First-principles data

Task: estimate the SOGGA result for Co4AlB (No. 97) (spins parallel).
Answer: net moment 0.62 μB/atom

Task: estimate the HSE06 result for RbTl3I4 (No. 65).
Answer: lattice constant a 10.18 Å, lattice constant b 14.38 Å, lattice constant c 5.086 Å, density 5.381 g/cm³ and mean distance to the nearest neighbour 3.571 Å

Q: What does r2SCAN give for Pb2NbO4 (No. 139)?
A: The energy of formation is -1.88 eV/atom.

Task: estimate the HSE06 result for TlHF2 (No. 166).
Answer: bulk modulus 21 GPa

Q: What does PBEsol give for CdLi4As2 (No. 166)?
A: The density of states within about 0.2 eV of the Fermi level is 0.103 states/eV per atom.

Q: What does r²SCAN+D3(BJ) give for C3H5N9 (P-1) (at 3 GPa)?
A: The mean electron mass is 1.77 m_e.

Q: What does HSE06 give for NaOsBr6 (R-3m) (at 1 GPa)?
A: The calculated band gap is 0.96 eV.

Q: What does LDA give for ZrS2O6 (No. 164)?
A: The energy of formation is -2.24 eV/atom.